Simulation summary

NbAg (space group P63/mmc, hexagonal); GGA-PBE (remark: doubtful: it includes the strain energy of another functional's geometry); enthalpy of formation: 1.13 eV atom⁻¹
LiBiPb2O6 (space group P4/mmm); GGA-PBE; enthalpy of formation: -0.77 eV atom⁻¹
WTiO4 (space group Cmmm, orthorhombic), +1.5% biaxial strain in the (001) plane; revPBE; mean density of states in a window of roughly ±0.2 eV centred on EF: 0.642 states/eV per atom; total energy per atom referenced to zero strain: 5.920 meV atom⁻¹; half-trace of the in-plane stress tensor (compression negative): 5.586 GPa
Ge3Si (space group P3m1), +1.8% shear strain between [1-100] and [0001]; PBE0; calculated direct gap Eg,dir: 1.354 eV